Calculated properties

Task: estimate the r²SCAN+rVV10 result for the reaction AsH* → As* + H* (decomposition of an adsorbed fragment; the group's H moves to a surface Ge atom that is two bonds from its site) bridging the two atoms of one dimer (Ge and Ge) on otherwise clean Ge(001)-2×1 (2.56 nm² cell).
Answer: TS distance between the H and Ge atoms that become bonded 1.65 Å, TS bond length of the As–H bond that is cleaved 2.35 Å and ν_i(TS), lower bound 526 1/cm